Simulation summary

compound	symmetry	case	method	remark	result
monoclinic ZrO2	P21/c	Al on Zr's site next to Sc on Zr's site	DFT-r2SCAN	-	metastable (-1/-2) thermodynamic transition level above the valence band edge 0.54 eV
ferroelectric orthorhombic hafnium dioxide	-	substitutional magnesium on the hafnium site adjacent to substitutional scandium on the hafnium site	DFT-r2SCAN	-	metastable (-1/-2) thermodynamic transition level above the valence band edge 0.90 eV; metastable (-2/-3) thermodynamic transition level above the valence band edge 0.71 eV
alpha-quartz SiO2	P3221	C on O's site next to N on O's site	DFT-HSE06	C_O–N_O(-3) may not be converged	metastable (-2/-3) thermodynamic transition level above the valence band edge 6.22 eV; metastable (-2/-3) thermodynamic transition level below the conduction band edge 1.56 eV
θ-aluminium oxide	-	substitutional fluorine on the oxygen site adjacent to the hydrogen interstitial	DFT-r2SCAN	-	metastable (+2/+1) thermodynamic transition level above the valence band edge 3.80 eV; metastable (+1/0) thermodynamic transition level above the valence band edge 1.68 eV; metastable (-1/-2) thermodynamic transition level above the valence band edge 5.40 eV
gallium(III) nitride	-	substitutional phosphorus on the nitrogen site adjacent to a nitrogen self-interstitial	DFT-HSE06	-	metastable (+2/+1) thermodynamic transition level above the valence band edge 1.29 eV; metastable (+2/+1) thermodynamic transition level below the conduction band edge 1.91 eV
hexagonal La2O3	P-3m1	interstitial H next to interstitial H	DFT-HSE06	-	metastable (-1/-2) thermodynamic transition level above the valence band edge 1.83 eV; metastable (-1/-2) thermodynamic transition level below the conduction band edge 3.48 eV
ordered Hf0.5Zr0.5O2	Pc, #7	substitutional yttrium on the zirconium site adjacent to the hydrogen interstitial, chemically ordered alloy	DFT-HSE06	-	metastable (0/-1) thermodynamic transition level above the valence band edge 5.43 eV; metastable (0/-1) thermodynamic transition level below the conduction band edge 0.15 eV; metastable (-1/-2) thermodynamic transition level above the valence band edge 2.63 eV; metastable (-1/-2) thermodynamic transition level below the conduction band edge 2.95 eV
beta-gallia	-	oxygen vacancy	DFT-HSE06	-	metastable (+2/+1) thermodynamic transition level above the valence band edge 3.31 eV; metastable (+2/+1) thermodynamic transition level below the conduction band edge 0.88 eV; metastable (+1/0) thermodynamic transition level above the valence band edge 2.20 eV; metastable (+1/0) thermodynamic transition level below the conduction band edge 1.98 eV
bixbyite In2O3	Ia-3	C on O's site next to Zr on In's site	DFT-HSE06	the host may rearrange around C_O–Zr_In(+5); C_O–Zr_In(+5) may not be converged	metastable (+6/+5) thermodynamic transition level above the valence band edge 0.83 eV; metastable (+6/+5) thermodynamic transition level below the conduction band edge 1.77 eV; metastable (+5/+4) thermodynamic transition level above the valence band edge 1.98 eV; metastable (+5/+4) thermodynamic transition level below the conduction band edge 0.62 eV
zinc-blende InP	F-43m	O on P's site next to Si on In's site	DFT-r2SCAN	-	metastable (+2/+1) thermodynamic transition level above the valence band edge 0.66 eV; metastable (+1/0) thermodynamic transition level above the valence band edge 0.27 eV
hafnium orthosilicate	I4_1/amd, #141	substitutional boron on the silicon site adjacent to substitutional phosphorus on the silicon site	DFT-HSE06	-	metastable (0/-1) thermodynamic transition level above the valence band edge 6.91 eV; metastable (0/-1) thermodynamic transition level below the conduction band edge 0.33 eV; metastable (-1/-2) thermodynamic transition level above the valence band edge 5.03 eV; metastable (-1/-2) thermodynamic transition level below the conduction band edge 2.21 eV